First-principles data

- niobium monophosphide (space group I4_1md), unsupported 0.67-nm-thick nanosheet with (100) faces, made, slab of 4 atomic layers, ordered O adlayer (2.6 atoms/nm²) on the top surface: PBEsol on rescaled r2SCAN geometries (remark: functionals differ widely on its moments) largest atomic magnetic moment 0.00 μB
- Al3Ru2 (space group I4/mmm), freestanding NW (wire axis ∥ [100], D = 0.63 nm), 7 atoms per unit cell, composition Al4Ru3: RPBE on rescaled r2SCAN geometries (remark: its moments gain little, and may vanish with more k-points) largest atomic magnetic moment 0.09 μB, lowest atomic magnetic moment (negative if opposed to the largest) 0.00 μB, net sum of the atomic magnetic moments (per 7-atom cell) 0.19 μB
- vanadium disilicide (space group P6_222), unsupported 0.74-nm-thick nanosheet with (10-11) faces, made, 16 atomic planes thick, silicon outermost on each side, initially 0.60 Å from the silicon plane beneath: PBEsol on rescaled r2SCAN geometries (remark: functionals differ widely on its moments) largest atomic magnetic moment 0.00 μB
- Al3Hf (space group I4/mmm), unsupported 0.23-nm-thick nanosheet with (112) faces, made, Al3Ti-type (D0₂₂), 1 atomic layer: PBEsol on rescaled r2SCAN geometries (remark: the relaxation wasn't fully converged; functionals differ widely on its moments) largest atomic magnetic moment 0.00 μB
- titanium (space group P6_3/mmc), unsupported 0.51-nm-thick nanosheet with (10-10) faces, made, 4-atomic-layer slab, Ti-terminated on both sides with an unrelaxed first interlayer spacing of 0.85 Å: PBEsol on rescaled r2SCAN geometries (remark: a lower magnetic state may have been missed; functionals differ widely on its moments) largest atomic magnetic moment 0.34 μB, lowest atomic magnetic moment (negative if opposed to the largest) -0.01 μB, net sum of the atomic magnetic moments (per 4-atom cell) 0.66 μB
- nickel (space group Fm-3m), unsupported 0.49-nm-thick nanosheet with (110) faces, made, thickness of 4 atomic planes: DFT-PBEsol largest atomic magnetic moment 0.74 μB, lowest atomic magnetic moment (negative if opposed to the largest) 0.66 μB, net sum of the atomic magnetic moments (per 4-atom cell) 2.80 μB
- Al3Os2 (space group I4/mmm), freestanding NW (wire axis ∥ [100], D = 0.63 nm), 7 atoms per unit cell, composition Al4Os3: RPBE on rescaled r2SCAN geometries (remark: functionals differ widely on its moments) largest atomic magnetic moment 0.33 μB, lowest atomic magnetic moment (negative if opposed to the largest) -0.06 μB, net sum of the atomic magnetic moments (per 7-atom cell) 0.53 μB
- PbSe (space group Fm-3m), cleavage on the (111) plane, cut between atomic planes 1.78 Å apart, with Se outermost on one side and Pb on the other: DFT-r2SCAN (remark: may depend on the slab's thickness) largest atomic magnetic moment (rigidly separated, far apart) 0.35 μB
- molybdenum monophosphide (space group P-6m2), unsupported 1.13-nm-thick nanosheet with (11-20) faces, made, slab of 7 atomic layers, ordered O adlayer (5.6 atoms/nm²) on the top surface: DFT-r2SCAN (remark: magnetic here, unlike the bulk, perhaps spuriously; functionals differ widely on its moments) largest atomic magnetic moment 1.30 μB, lowest atomic magnetic moment (negative if opposed to the largest) -0.03 μB, net sum of the atomic magnetic moments (per 15-atom cell) 1.36 μB
- CoSi2 (space group Fm-3m), free-standing 1.24 nm thick (100) film, 9 atomic layers, both faces Si-terminated, with 7.1 O atoms/nm² adsorbed in an ordered layer on the top face: PBEsol on rescaled r2SCAN geometries largest atomic magnetic moment 0.19 μB, lowest atomic magnetic moment (negative if opposed to the largest) 0.00 μB, net sum of the atomic magnetic moments (per 15-atom cell) 0.33 μB
- elemental rhodium (space group Fm-3m), cleavage fracture on a (111) plane decorated with La_Rh substitutional defects, lanthanum sheet concentration 4.0/nm², equivalent to 1 in every 4 primitive planar cells, neutral supercell, split at an interlayer distance of 2.19 Å: DFT-r2SCAN (remark: r2SCAN probably overstates the clean faces' magnetism) largest atomic magnetic moment (at a rigid opening of 2.2 Å) 0.47 μB, largest atomic magnetic moment (rigidly separated, far apart) 0.51 μB
- Mo (space group Im-3m), cleavage through a sheet of Li on Mo sites in the (100) plane, 2.52 Li per nm² or 1 per 4 primitive cells of the plane, neutral cell, cut between atomic planes 1.58 Å apart: DFT-r2SCAN (remark: r2SCAN probably overstates the clean faces' magnetism) largest atomic magnetic moment (at a rigid opening of 2.2 Å) 1.00 μB, largest atomic magnetic moment (rigidly separated, far apart) 1.14 μB
- Fe (space group Im-3m), cleavage through a sheet of Sb on Fe sites in the (100) plane, 3.22 Sb per nm² or 1 per 4 primitive cells of the plane, neutral cell, cut between atomic planes 1.39 Å apart: DFT-PBEsol largest atomic magnetic moment (at a rigid opening of 0.25 Å) 2.52 μB, largest atomic magnetic moment (at a rigid opening of 0.45 Å) 2.60 μB, largest atomic magnetic moment (at a rigid opening of 0.59 Å) 2.63 μB, largest atomic magnetic moment (at a rigid opening of 0.65 Å) 2.64 μB, largest atomic magnetic moment (at a rigid opening of 0.9 Å) 2.69 μB, largest atomic magnetic moment (at a rigid opening of 1.4 Å) 2.83 μB
- germanium (space group Fd-3m), (100) cleavage, bulk interplanar distance at the cut d = 1.42 Å: DFT-r2SCAN largest atomic magnetic moment (at a rigid opening of 2.6 Å) 0.11 μB, largest atomic magnetic moment (at a rigid opening of 3.6 Å) 0.12 μB, largest atomic magnetic moment (rigidly separated, far apart) 0.12 μB
- tungsten silicide (space group I4/mmm), freestanding NW (wire axis ∥ [100], D = 2.04 nm), 78 atoms per unit cell, composition W26Si52: PBEsol on rescaled r2SCAN geometries (remark: functionals differ widely on its moments; its moments gain little, and may vanish with more k-points) largest atomic magnetic moment 0.00 μB
- tantalum(IV) carbide (space group Fm-3m), freestanding NW (wire axis ∥ [111], D = 0.61 nm), 20 atoms per unit cell, composition Ta10C10: PBEsol on rescaled r2SCAN geometries largest atomic magnetic moment 0.21 μB, lowest atomic magnetic moment (negative if opposed to the largest) 0.00 μB, net sum of the atomic magnetic moments (per 20-atom cell) 1.04 μB
- Ru2Si (space group Pnma), free-standing 0.61 nm diameter [100] nanowire, 12 atoms per repeat, as Ru8Si4: PBEsol on rescaled r2SCAN geometries (remark: functionals differ widely on its moments) largest atomic magnetic moment 0.55 μB, lowest atomic magnetic moment (negative if opposed to the largest) -0.55 μB, net sum of the atomic magnetic moments (per 12-atom cell) 0.00 μB